r²SCAN on r²SCAN+rVV10 geometries run on bare Si(100) in the p(2×2) buckled-dimer reconstruction, intact adsorbed benzene, 0.85 nm⁻² coverage finished: vacuum-level shift upon adsorption (vs. the adsorbate-free surface) = -0.72 eV
r²SCAN on r²SCAN+rVV10 geometries run on bare β-Si3N4 (0001) surface, reacted SiH2Cl2 (split into ClH2Si (on N and Si) and Cl (on Si)), 0.67 nm⁻² coverage (remark: the surface is metastable, as it has a lower form; other products may be lower) finished: vacuum-level shift upon adsorption (vs. the adsorbate-free surface) = -0.37 eV
r²SCAN on r²SCAN+rVV10 geometries run on Si0.5Ge0.5(100)-(2×1), with one H on each dimer atom, reacted ZnEt2 (split into C2H5Zn (on Ge) and C2H5 (on Si)), coverage 0.82 per nm² (remark: one random arrangement of the alloy; other products may be lower) finished: vacuum-level shift upon adsorption (vs. the adsorbate-free surface) = -0.37 eV
r²SCAN on r²SCAN+rVV10 geometries run on α-cristobalite SiO2 (101) with silanol number αOH = 4.9 nm⁻² (single silanols), intact adsorbed butanal, 0.61 nm⁻² coverage (remark: at best metastable, as a reacted form is lower) finished: vacuum-level shift upon adsorption (vs. the adsorbate-free surface) = -0.46 eV